Simulation summary

Fe₄ScTi (F-43m) was studied in DFT-r2SCAN, where its absorption cross section per unit volume of a small sphere in water from 400 to 700 nm equals 14 μm²/μm³ and its absorption cross section per unit volume of a small sphere in water from 700 to 1350 nm equals 3.7 μm²/μm³.